Computed values

Task: estimate the transition-state theory on rev-vdW-DF2//r2SCAN+rVV10 (no better than guessing on published processes) result for the initial uptake of tricarbonyl(trimethylenemethane)ruthenium after the inhibitor trimethoxy(propyl)silane (100 Pa; a full layer wherever it stays) on bare C54-TiSi$_2$(001) surface relative to amorphous SiO$_2$ (OH density 4.1 nm⁻²) (precursor pressure of 10 Pa) (remark: this method missed its lab check on sticking probabilities; first steps on ideal surfaces, not a film's selectivity; one patch of a glass that a learned potential made; the limits are for a further step that takes 1 s or no time; the reference surface relaxed to a lower form; the slab has a lower form; this approach missed its lab check on selectivity; uptake on TiSi2(001) is rough).
Answer: lower limit of log10(uptake rate on TiSi$_2$(001) / uptake rate on SiO$_2$) at 150 °C 2.6, lower limit of log10(uptake rate on TiSi$_2$(001) / uptake rate on SiO$_2$) at 250 °C 7.9, lower limit of log10(uptake rate on TiSi$_2$(001) / uptake rate on SiO$_2$) at 350 °C 7.5, upper limit of lg(R_TiSi$_2$(001)/R_SiO$_2$) at T = 150 °C 5.9, upper limit of lg(R_TiSi$_2$(001)/R_SiO$_2$) at T = 250 °C 10.3 and upper limit of lg(R_TiSi$_2$(001)/R_SiO$_2$) at T = 350 °C 11.6